## tetragonal As2Co2La [I4/mmm]
SevenNet-l3i5 (machine-learned potential) results
E_f: -0.78 eV/atom

## rhombohedral GdInSe2 [R-3m]
HSE06 results
E_f: -1.44 eV/atom

## rhombohedral ReS4V [R3m]
r2SCAN+D3(BJ) results
remark: doubtful: it includes the strain energy of another functional's geometry
E_f: -0.76 eV/atom

## orthorhombic AsCSc3 [Cmcm]
BEEF-vdW results
E_f: -0.88 eV/atom

## rhombohedral CuPSSi [R3m]
LDA results
E_f: -0.42 eV/atom

## monoclinic Al5Ni2Ti [P2/m]
MACE-MPA-0 (machine-learned potential) results
E_f: -0.29 eV/atom

## monoclinic CuS6V2 [C2/m]
PET-OMat-S (machine-learned potential) results
remark: doubtful: it includes the strain energy of another functional's geometry
E_f: -0.48 eV/atom

## orthorhombic PdSiZr [Pnma]
LDA results
E_f: -1.10 eV/atom

## PtNiGeSi [Pm]
SCAN results
remark: doubtful: it includes the strain energy of another functional's geometry
E_f: -0.57 eV/atom

## rhombohedral Be2Cd3SSe4 [R3m]
MACE-MPA-0 (machine-learned potential) results
E_f: -0.60 eV/atom

## tetragonal Ru4Si6Y [I-42m]
r²SCAN results
E_f: -0.58 eV/atom

## triclinic C7H5NTe5 [P-1]
r2SCAN+D4 results
E_f: 0.34 eV/atom

## hexagonal CdLaPb [P6_3mc]
AM05 results
E_f: -0.43 eV/atom

## tetragonal Ba2O6RuSr [I4/m]
MACE-MPA-0 (machine-learned potential) results
E_f: -2.25 eV/atom

## Ca2ReO4 [I4/mmm]
GGA-PBEsol results
E_f: -2.34 eV/atom

## hexagonal disodium oxide (Na2O) [P6_3mc]
MACE-MPA-0 (machine-learned potential) results
E_f: -1.21 eV/atom
experiment: Na2O (anti-fluorite, Fm-3m): formation enthalpy = -99.4 kcal/mol (298 K)

## Na3LiAl4C4 [P-6m2]
HSE06 results
E_f: 0.19 eV/atom

## tetragonal BPd2 [I4/mcm]
HSE06 results
E_f: -0.18 eV/atom

## orthorhombic Pd2YZn [Pmma]
GGA-PBEsol results
E_f: -0.66 eV/atom

## monoclinic Cs2KRbSe6 [Cm]
HSE06 results
E_f: -0.91 eV/atom

## trigonal nickel disulphide (NiS2) [P-3m1]
HSE06+D3(BJ) results
remark: doubtful: it includes the strain energy of another functional's geometry
E_f: -0.38 eV/atom
experiment: NiS2 (Pa-3): formation enthalpy = -133.89 kJ/mol, or -0.46255 eV/atom (298 K)

## TaSn3S8 [P-3m1]
rev-vdW-DF2 results
E_f: -0.64 eV/atom

## cubic Ca2SnZn [Fm-3m]
PET-OMat-S (machine-learned potential) results
E_f: -0.52 eV/atom

## MgZn3SeSTe2 [Cm]
MACE-MPA-0 (machine-learned potential) results
E_f: -0.74 eV/atom